Calculated properties

* atomic I coadsorbed with a pre-existing N(CH3)2 adlayer (3.7 nm⁻²) on Si-terminated Mo3Si(110), 1.35 nm² cell: r2SCAN+rVV10//rev-vdW-DF2 (remark: the same calculation in rev-vdW-DF2 missed its lab check on clean surfaces; the search may have missed a lower arrangement of the layer) ΔE_ads (negative for stable adsorption) -2.53 eV, E_ads − E_ads(clean surface), positive if weaker 0.02 eV